Calculated properties

RPBE-D3//r2SCAN+rVV10 predicts that HBr/GaN(10-10)-(OH,H) with one OH on every top Ga and one H on every top N (molecular adsorbate, areal density 1.01 nm⁻²) (remark: not checked against measurements; at best metastable, as a reacted form is lower in r2SCAN+rVV10) has an adsorbate binding energy Eb (more negative = stronger binding) of -0.28 eV.

HSE predicts that chromium replacing titanium (Cr_Ti) in anatase TiO₂ (charge 0, spin 1, about C2v symmetry, nucleus: O with 1 Cr at 1.77 Å and 2 Ti at 2.04 Å, 1.77 Å from the atom with the most spin) has an isotropic hyperfine interaction with the oxygen-17 nucleus of 6.53 MHz, an axial component of the ¹⁷O hyperfine tensor, (A∥ − A_iso)/2 of 7.41 MHz, an electric quadrupole interaction constant eQV_zz/h of O-17 of 1.33 MHz, a η of 0.17, a spin density integrated over the atom's Voronoi cell of -0.096 electrons and a spin-up minus spin-down s occupation in the atom's PAW sphere of -0.003 electrons.